First-principles data

DFT (r2SCAN) predicts that the point defect Al_Mg in MgYZn4 (P6/mmm, #191) (1 of 6 replaced) has an a-axis lattice constant of 4.284 Å, a c lattice constant of 6.809 Å, an average of the 14 shortest interatomic distances from the doping site of 2.933 Å and a relative variation of the volume per atom of -0.956 %. hybrid DFT (HSE06) gives a neutral Cr vacancy in KCrSeTe (R3m) (28-atom cell) (remark: doubtful: the moment doesn't fit the electron count, so bands are partly filled on this k-mesh) a calculated largest gap near EF of 0.668 eV, a calculated HOMO-LUMO gap of 0.000 eV, a total magnetic moment per cell of 16 μ_B and a highest spin moment of any atom of 3.274 μ_B. DFT-PBEsol predicts that the point defect Cd_Lu in fergusonite LuO4Ta (C2/c, #15) (1 of 4 replaced) has a total magnetic moment per cell of 0.925 μ_B and a highest spin moment of any atom of 0.090 μ_B. DFT (LDA) gives a (100) slab of Pt7Ti (I4/mmm, #139) (film thickness 7.8 Å) (remark: doubtful: it includes the strain energy of another functional's geometry) a specific surface energy of 2.75 J/m2. TM predicts that a (11-20) slab of Au2Ge2MgSr (P-3m1, #164) (film thickness 8.9 Å) (remark: doubtful: it includes the strain energy of another functional's geometry) has a specific surface energy of 1.00 J/m2. DFT (r2SCAN) gives YZrN2 (R-3m) a density of states within about 0.2 eV of the Fermi energy of 0.233 states/eV per atom and an average band velocity magnitude at EF of 8.392 10⁵ m/s. r²SCAN+D3(BJ)-ATM predicts that the neutral point defect As_Al (site 2 of 3) in Al3As8Ga2In3 (Cm, #8) (48-atom supercell, elemental reference states) has a formation enthalpy of 2.47 eV. PET-OMat-S (machine-learned potential) gives a (010) slab of Nb3Ta10 (P-1, #2) (film thickness 5.4 Å) a specific surface energy of 2.61 J/m2. HLE16 gives a (100) slab of Cl5CsPb2 (Immm, #71) (film thickness 8.7 Å) a CBM depth below vacuum of 3.56 eV. SCAN gives AgCa2InSe4 (I-42m, #121) a calculated bandgap of 1.63 eV. hybrid DFT (HSE06) predicts that a nanosheet of Hf2S6Ti (P-31m, #162) (1-layer) has an E_vac − E_VBM of 6.75 eV. rVV10 gives Sb4AsTe7 (P-3m1) an elastic stiffness coefficient c33 of 44.07 GPa, an elastic stiffness coefficient c44 of 20.22 GPa and a Poisson's ratio (Hill) of 0.352. HISS predicts that the point defect Br_Cl in ClIZr (C2/m, #12) (x_Br = 12.5%) has a calculated largest gap near EF of 1.220 eV and a calculated HOMO-LUMO gap of 1.220 eV. PET-OMAD-S (machine-learned potential) predicts that the point defect Ti_Sc (site 2 of 2) in Pd12Sc3Zr (P4/mmm, #123) (1 of 6 replaced) has a substitution energy of 0.71 eV. r²SCAN+SOC predicts that the neutral point defect Sr_i in Ca3SrZn (Cm, #8) (supercell of 30 atoms) has a density of states within about 0.4 eV of the Fermi energy of 1.036 states/eV per atom. DFT (r2SCAN) predicts that the point defect Zn_Al in AlCoIrTa (R3m, #160) (1 of 8 replaced) has a substitution energy of 1.38 eV. DFT (r2SCAN) gives Ge2Ru3W (P4/mmm, #123) a calculated bandgap of 0.00 eV. DFT (r2SCAN) predicts that the point defect Na_Ge in stannite CdCu2GeSe4 (I-42m, #121) (1 of 4 replaced) has a substitution energy of 0.62 eV. DFT-PBEsol predicts that Cu4MnS5 (I-4, #82) has an elastic stiffness coefficient c13 of 84.68 GPa, an elastic stiffness coefficient c33 of 117.5 GPa, an elastic stiffness coefficient c44 of 31.69 GPa, a highest spin moment of any atom of 1.563 μ_B, a Poisson's ratio (Hill) of 0.385 and a longitudinal wave velocity of the polycrystalline aggregate of 5.231 km/s. HSE06+D3(BJ) predicts that a nanosheet of SeTe2 (P63mc, #186) (1-layer) has an electron effective mass of 0.11 m₀. hybrid DFT (HSE06) gives Cu3Ga4La (P4/mmm, #123) a density of states within about 0.4 eV of the Fermi energy of 0.383 states/eV per atom. DFT (r2SCAN) gives the point defect Bi_Sr in AlBaFO4Sr2 (I4/mcm, #140) (1 of 8 replaced) a total magnetic moment per cell of 1 μ_B and a highest spin moment of any atom of 0.211 μ_B. DFT-PBEsol gives the point defect Bi_Te in AsInTeZn (R3m, #160) (1 of 7 replaced) (remark: doubtful) a total magnetic moment per cell of 0.208 μ_B and a highest spin moment of any atom of 0.033 μ_B. r²SCAN+rVV10 predicts that the (100) surface of MoCr4 (I4/m) (9.7 Å film) has a specific surface energy of 3.80 J/m2.